formula	symmetry	system	theory	DOS near E<sub>F</sub> (about ±0.4 eV) [states/eV per atom]
Ca<sub>4</sub>Ir	Pm-3m	neutral Ca monovacancy (12-fold site), 40-atom supercell	mBEEF	0.608
Ba2MgZn3Si4	P-4m2	-	WC	0.269
Pd<sub>3</sub>Au<sub>2</sub>Al	C2/m	neutral Al monovacancy, 36-atom supercell	BLYP	0.298
V<sub>9</sub>W	P2<sub>1</sub>/m	-	SOGGA	1.502